Calculated properties

RhOF (Pmmn); r2SCAN+rVV10; energy relative to the most stable decomposition products: 64 meV/atom